Simulation summary

Ga4B3P7 (R3), on the lattice of Ga4B3As7 by optB88-vdW -> calculated Eg (direct) 2.073 eV
SrGe5Te6 (C2/m) by DFT-HSE06 -> calculated Eg (direct) 1.204 eV
Cr2InC (P6_3/mmc, no. 194), in the unit cell of V2InC by AM05 -> calculated E_gap 0.0 eV
C7H6N4S (P-1) by HSE06+D3(BJ) -> calculated E_gap 2.9 eV